DFT results

* amorphous indium zinc oxide with an atomic In:Zn ratio of 1:2, O atom (bonded to 2 In and 2 Zn; 3.68 Å from the defect) at an O vacancy (charge +2; the missing O was bonded to 1 In and 3 Zn; nearest metals Zn at 2.0 Å, Zn at 2.2 Å, In at 2.4 Å, Zn at 2.7 Å and Zn at 3.3 Å): HSE06 on r2SCAN geometries (remark: such values missed their lab check; a learned potential made the glass; includes a lasting rearrangement of the glass) ¹⁷O quadrupolar coupling constant C_Q 2.17 MHz
* am-InGaZnO<sub>4</sub>, O atom (bonded to 2 Ga and 1 Zn; 2.83 Å from the defect) at interstitial H (charge -1; as H on metal; nearest metals Zn at 1.6 Å, In at 2.1 Å, Zn at 2.8 Å, In at 3.0 Å and Ga at 3.3 Å): LAK on r2SCAN geometries (remark: such values missed their lab check; a learned potential made the glass; usually not the lowest form at this charge) ¹⁷O quadrupolar coupling constant C_Q -3.30 MHz
* amorphous indium gallium oxide with an atomic In:Ga ratio of 1:1, O atom (bonded to 1 In and 2 Ga; 3.20 Å from the defect) at an O vacancy holding two H (charge 0; as two H on metals; the missing O was bonded to 1 In and 2 Ga; nearest metals Ga at 1.9 Å, Ga at 2.0 Å, In at 2.2 Å, In at 3.5 Å and Ga at 3.7 Å): DFT (r2SCAN) (remark: such values missed their lab check; a learned potential made the glass) ¹⁷O quadrupolar coupling constant C_Q 4.85 MHz, η<sub>Q</sub> 0.84
* amorphous 1:3:2 indium-gallium-zinc oxide, O atom (bonded to 2 Ga and 1 Zn; 2.84 Å from the defect) at an O vacancy holding two H (charge 0; as two H on metals; the missing O was bonded to 2 Ga and 1 Zn; nearest metals Ga at 1.9 Å, Ga at 2.0 Å, Zn at 2.2 Å, Ga at 3.1 Å and Ga at 3.2 Å): LAK on r2SCAN geometries (remark: such values missed their lab check; a learned potential made the glass) ¹⁷O quadrupolar coupling constant C_Q 4.00 MHz
* amorphous 3:1:2 indium-gallium-zinc oxide, O atom (bonded to 3 In and 1 Ga; 3.06 Å from the defect) at an O vacancy holding one H (charge -1; as H on metal; the missing O was bonded to 2 In, 1 Ga and 1 Zn; nearest metals Zn at 1.9 Å, Ga at 2.0 Å, In at 2.1 Å, In at 2.4 Å and Ga at 3.4 Å): LAK on r2SCAN geometries (remark: such values missed their lab check; a learned potential made the glass; it may ionize in a larger cell; metals trap two of the electrons, and in HSE06 such forms are almost never as stable as charge +1) ¹⁷O quadrupolar coupling constant C_Q -1.06 MHz
* amorphous In-Ga-Zn oxide (In:Ga:Zn = 2:1:2), O atom (bonded to 2 In, 1 Ga and 1 Zn at 1.98 to 2.28 Å), defect-free, quenched sample 4: LAK on r2SCAN geometries (remark: such values missed their lab check; a learned potential made the glass) ¹⁷O quadrupolar coupling constant C_Q 3.19 MHz
* amorphous In-Ga-Zn oxide (In:Ga:Zn = 3:2:1), O atom (bonded to 1 In, 1 Ga and 2 Zn at 1.87 to 2.20 Å), defect-free, quenched sample 1: r2SCAN with semicore states (remark: such values missed their lab check; a learned potential made the glass) ¹⁷O quadrupolar coupling constant C_Q -2.21 MHz
* amorphous 4:2:3 indium-gallium-zinc oxide, O atom (bonded to 2 In and 1 Ga at 1.86 to 2.19 Å), defect-free, quenched sample 6: LAK on r2SCAN geometries (remark: such values missed their lab check; a learned potential made the glass) ¹⁷O quadrupolar coupling constant C_Q 3.83 MHz
* amorphous 2:2:1 indium-gallium-zinc oxide, O atom (bonded to 3 Ga; 3.56 Å from the defect) at interstitial H (charge +1; as a hydroxyl; nearest metals Ga at 2.3 Å, Zn at 2.6 Å, Ga at 2.9 Å, In at 3.1 Å and Ga at 3.2 Å): HSE06 on r2SCAN geometries (remark: such values missed their lab check; a learned potential made the glass; includes a lasting rearrangement of the glass) ¹⁷O quadrupolar coupling constant C_Q 6.04 MHz
* amorphous indium zinc oxide with an atomic In:Zn ratio of 1:3, O atom (bonded to 2 In and 1 Zn; 3.08 Å from the defect) at an O vacancy holding one H (charge -1; as H on metal; the missing O was bonded to 1 In and 3 Zn; nearest metals Zn at 1.5 Å, Zn at 1.7 Å, Zn at 1.8 Å, Zn at 2.6 Å and Zn at 2.9 Å): HSE06 on r2SCAN geometries (remark: such values missed their lab check; a learned potential made the glass; metals trap two of the electrons, and in HSE06 such forms are almost never as stable as charge +1) ¹⁷O quadrupolar coupling constant C_Q 5.12 MHz
* amorphous 5:1:6 indium-gallium-zinc oxide, O atom (bonded to 1 In and 3 Zn; 3.51 Å from the defect) at interstitial H (charge +1; as a hydroxyl; nearest metals Zn at 2.4 Å, Zn at 2.4 Å, In at 2.5 Å, Zn at 2.8 Å and In at 2.9 Å): HSE06 on r2SCAN geometries (remark: such values missed their lab check; a learned potential made the glass) ¹⁷O quadrupolar coupling constant C_Q -3.08 MHz
* amorphous indium gallium oxide with an atomic In:Ga ratio of 1:5, O atom (bonded to 1 In and 2 Ga at 1.84 to 2.07 Å) (the higher in coupling of 2 such), defect-free, quenched sample 1: DFT (r2SCAN) (remark: such values missed their lab check; a learned potential made the glass) ¹⁷O quadrupolar coupling constant C_Q 5.43 MHz, η<sub>Q</sub> 0.84
* amorphous In-Ga-Zn oxide (In:Ga:Zn = 1:1:4), O atom (bonded to 1 In and 3 Zn; 2.28 Å from the defect) at interstitial H (charge +1; as a hydroxyl; nearest metals In at 2.5 Å, Zn at 2.5 Å, Zn at 2.5 Å, Zn at 2.7 Å and In at 2.8 Å): HSE06 on r2SCAN geometries (remark: such values missed their lab check; a learned potential made the glass; includes a lasting rearrangement of the glass) ¹⁷O quadrupolar coupling constant C_Q 3.38 MHz
* amorphous 1:1:2 indium-gallium-zinc oxide, O atom (bonded to 1 In, 1 Ga and 2 Zn at 1.93 to 2.19 Å), defect-free, quenched sample 4: r2SCAN with semicore states (remark: such values missed their lab check; a learned potential made the glass) ¹⁷O quadrupolar coupling constant C_Q 2.27 MHz
* amorphous 2:1:1 indium-gallium-zinc oxide, O atom (neighbours Ga at 1.92 Å (which has 6 O), In at 2.01 Å (5 O), In at 2.06 Å (4 O); 3.33 Å from the defect) at an O vacancy holding one H (charge -1; as H on metal; the missing O was bonded to 3 In and 1 Zn; nearest metals Zn at 1.9 Å, In at 2.2 Å, In at 2.2 Å, In at 2.8 Å and Zn at 3.5 Å): LAK on r2SCAN geometries (remark: such values missed their lab check; a learned potential made the glass; it may ionize in a larger cell; metals trap two of the electrons, and in HSE06 such forms are almost never as stable as charge +1) ¹⁷O quadrupolar coupling constant C_Q 3.89 MHz, η<sub>Q</sub> 0.59
* amorphous In-Zn oxide (In:Zn = 1:1), O atom (bonded to 3 In and 1 Zn at 2.05 to 2.42 Å), defect-free, quenched sample 3: r2SCAN with semicore states (remark: such values missed their lab check; a learned potential made the glass) ¹⁷O quadrupolar coupling constant C_Q 3.96 MHz
* amorphous indium gallium oxide with an atomic In:Ga ratio of 3:1, O atom (neighbours Ga at 1.91 Å (which has 4 O), In at 2.18 Å (5 O), In at 2.29 Å (6 O), In at 2.36 Å (6 O); 3.76 Å from the defect) at an O vacancy (charge +2; the missing O was bonded to 2 In and 2 Ga; nearest metals In at 2.2 Å, Ga at 2.4 Å, In at 2.5 Å, Ga at 2.6 Å and Ga at 3.4 Å): HSE06 on r2SCAN geometries (remark: such values missed their lab check; a learned potential made the glass; includes a lasting rearrangement of the glass) ¹⁷O quadrupolar coupling constant C_Q 2.72 MHz, η<sub>Q</sub> 0.63
* amorphous indium zinc oxide with an atomic In:Zn ratio of 5:1, O atom (bonded to 3 In and 1 Zn; 2.63 Å from the defect) at an O vacancy holding two H (charge +2; as one H on metal and a hydroxyl; the missing O was bonded to 4 In and 1 Zn; nearest metals Zn at 2.0 Å, In at 2.3 Å, In at 2.6 Å, In at 2.7 Å and In at 2.8 Å): HSE06 on r2SCAN geometries (remark: such values missed their lab check; a learned potential made the glass) ¹⁷O quadrupolar coupling constant C_Q -2.00 MHz
* amorphous 10:1:1 indium-gallium-zinc oxide, O atom (bonded to 2 In and 2 Zn at 1.98 to 2.14 Å), defect-free, quenched sample 4: r2SCAN with semicore states (remark: such values missed their lab check; a learned potential made the glass) ¹⁷O quadrupolar coupling constant C_Q -1.76 MHz
* amorphous indium gallium oxide with an atomic In:Ga ratio of 1:2, O atom (bonded to 2 Ga; to 1 In and 2 Ga without the defect; 3.16 Å from the defect) at an O vacancy holding two H (charge 0; as two H on metals; the missing O was bonded to 1 In and 2 Ga; nearest metals Ga at 1.9 Å, In at 2.4 Å, In at 3.1 Å, Ga at 3.3 Å and Ga at 3.4 Å): LAK on r2SCAN geometries (remark: such values missed their lab check; a learned potential made the glass; includes a lasting rearrangement of the glass) ¹⁷O quadrupolar coupling constant C_Q -4.36 MHz
* amorphous gallium zinc oxide with an atomic Ga:Zn ratio of 5:1, O atom (bonded to 3 Ga; 2.45 Å from the defect) at an O vacancy holding two H (charge 0; as two H on metals; the missing O was bonded to 2 Ga and 2 Zn; nearest metals Zn at 1.8 Å, Ga at 2.0 Å, Ga at 2.1 Å, Zn at 2.3 Å and Ga at 3.3 Å): LAK on r2SCAN geometries (remark: such values missed their lab check; a learned potential made the glass; the sign means little, as η is near 1) ¹⁷O quadrupolar coupling constant C_Q 5.95 MHz
* amorphous 5:1:3 indium-gallium-zinc oxide, O atom (bonded to 1 In, 1 Ga and 1 Zn; to 2 In, 1 Ga and 1 Zn without the defect; 3.15 Å from the defect) at an O vacancy holding one H (charge -1; as H on metal; the missing O was bonded to 3 In and 1 Zn; nearest metals In at 1.7 Å, Zn at 2.1 Å, In at 2.5 Å, In at 2.6 Å and In at 3.4 Å): LAK on r2SCAN geometries (remark: such values missed their lab check; a learned potential made the glass; it may ionize in a larger cell; metals trap two of the electrons, and in HSE06 such forms are almost never as stable as charge +1) ¹⁷O quadrupolar coupling constant C_Q 5.59 MHz
* amorphous In-Ga-Zn oxide (In:Ga:Zn = 3:1:1), O atom (bonded to 3 In and 1 Zn; 3.04 Å from the defect) at an O vacancy (charge 0; the missing O was bonded to 2 In and 1 Zn; nearest metals In at 1.3 Å, In at 2.2 Å, Zn at 2.8 Å, Ga at 3.2 Å and In at 3.5 Å): DFT (r2SCAN) (remark: such values missed their lab check; a learned potential made the glass; includes a lasting rearrangement of the glass) ¹⁷O quadrupolar coupling constant C_Q -2.42 MHz, η<sub>Q</sub> 0.79
* amorphous 1:4:1 indium-gallium-zinc oxide, O atom (bonded to 1 In and 2 Ga; 2.66 Å from the defect) at interstitial H (charge -1; as a hydroxyl; nearest metals Ga at 2.4 Å, In at 2.4 Å, Ga at 2.6 Å, Ga at 2.7 Å and Ga at 3.3 Å): LAK on r2SCAN geometries (remark: such values missed their lab check; a learned potential made the glass; metals trap two of the electrons, and in HSE06 such forms are almost never as stable as charge +1; includes a lasting rearrangement of the glass) ¹⁷O quadrupolar coupling constant C_Q 5.59 MHz
* amorphous gallium zinc oxide with an atomic Ga:Zn ratio of 1:1, O atom (bonded to 1 Ga and 3 Zn; 2.70 Å from the defect) at an O vacancy (charge 0; the missing O was bonded to 2 Ga and 2 Zn; nearest metals Ga at 1.4 Å, Ga at 1.6 Å, Zn at 2.3 Å, Zn at 2.8 Å and Zn at 2.9 Å): DFT (r2SCAN) (remark: such values missed their lab check; a learned potential made the glass) ¹⁷O quadrupolar coupling constant C_Q 2.35 MHz, η<sub>Q</sub> 0.88
* am-In<sub>2</sub>O<sub>3</sub>, O atom (bonded to 4 In at 2.14 to 2.30 Å), defect-free, quenched sample 1: DFT (r2SCAN) (remark: such values missed their lab check; a learned potential made the glass) ¹⁷O quadrupolar coupling constant C_Q 1.02 MHz, η<sub>Q</sub> 0.46
* amorphous 1:3:6 indium-gallium-zinc oxide, O atom (bonded to 1 Ga and 3 Zn; 3.69 Å from the defect) at an O vacancy holding one H (charge -1; as H on metal; the missing O was bonded to 2 Ga and 1 Zn; nearest metals Ga at 1.8 Å, Zn at 2.0 Å, Ga at 2.4 Å, Zn at 2.5 Å and Zn at 3.1 Å): DFT (r2SCAN) (remark: such values missed their lab check; a learned potential made the glass; it may ionize in a larger cell; metals trap two of the electrons, and in HSE06 such forms are almost never as stable as charge +1) ¹⁷O quadrupolar coupling constant C_Q 2.47 MHz, η<sub>Q</sub> 0.60